conversion of surface-bound RuOF<sub>4</sub> and AlH<sub>2</sub> into surface-bound RuOF<sub>3</sub> and AlH<sub>2</sub>F on Ru(0001)
functional: RPBE//rev-vdW-DF2
remark: a lower minimum lies just before the saddle; further bonds break past the saddle; the top lies below the separated reactants or products
activation energy E<sub>a</sub> (reference: reactants adsorbed separately): -0.51 eV

GaAs (F-43m, #216), under a constant hydrostatic pressure of 8 GPa, in tension along [100], other stresses relaxed, stress and strain counted from the hydrostatic state
functional: r2SCAN
ε<sub>trans</sub> along [010] at ε<sub>axial</sub> = +15%: -4.2 %
ε<sub>trans</sub> along [010] at ε<sub>axial</sub> = +17.5%: -4.7 %
ε<sub>trans</sub> along [010] at ε<sub>axial</sub> = +20%: -5.2 %
ε<sub>trans</sub> along [010] at ε<sub>axial</sub> = +22.5%: -5.6 %
ε<sub>trans</sub> along [010] at ε<sub>axial</sub> = +25%: -6.2 %